Task: estimate the r²SCAN result for trigonal Ta$_{22}$TlGa$_{5}$SnC$_{16}$ [P3m1, No. 156].
Answer: lowest plasma frequency of any direction 0.82 eV, highest plasma frequency of any direction 3.38 eV, plasma frequency along a 3.38 eV, plasma frequency along b 3.38 eV, plasma frequency along c 0.82 eV and root-mean-square Fermi velocity 3.88 10⁵ m/s

Task: estimate the r²SCAN result for orthorhombic TaW$_{3}$N$_{6}$ [Pmn2$_{1}$, No. 31].
Answer: lowest plasma frequency of any direction 0.28 eV, highest plasma frequency of any direction 3.67 eV, plasma frequency along a 3.67 eV, plasma frequency along b 0.29 eV, plasma frequency along c 0.28 eV and root-mean-square Fermi velocity 6.06 10⁵ m/s

Q: What does r²SCAN give for tetragonal W$_{5}$Si$_{3}$ [P4/nmm, No. 129]?
A: The lowest plasma frequency of any direction is 1.81 eV, the highest plasma frequency of any direction is 3.15 eV, the plasma frequency along a is 3.15 eV, the plasma frequency along b is 3.15 eV, the plasma frequency along c is 1.81 eV and the root-mean-square Fermi velocity is 3.87 10⁵ m/s.

Task: estimate the r²SCAN result for CsNdIr4Si4 [P4/mmm].
Answer: lowest plasma frequency of any direction 1.42 eV, highest plasma frequency of any direction 3.49 eV, plasma frequency along a 3.49 eV, plasma frequency along b 3.49 eV, plasma frequency along c 1.42 eV and root-mean-square Fermi velocity 4.19 10⁵ m/s

Task: estimate the r²SCAN result for Zr5Ge3 [P63/mcm].
Answer: lowest plasma frequency of any direction 2.43 eV, highest plasma frequency of any direction 3.37 eV, plasma frequency along a 2.43 eV, plasma frequency along b 2.43 eV, plasma frequency along c 3.37 eV and root-mean-square Fermi velocity 3.76 10⁵ m/s

Q: What does r²SCAN+rVV10 give for monoclinic Ta$_{32}$Se$_{5}$S$_{8}$ [C2/m, No. 12]?
A: The lowest plasma frequency of any direction is 1.70 eV, the highest plasma frequency of any direction is 2.93 eV, the plasma frequency along a is 1.71 eV, the plasma frequency along b is 2.93 eV, the plasma frequency along c is 1.98 eV and the root-mean-square Fermi velocity is 2.84 10⁵ m/s.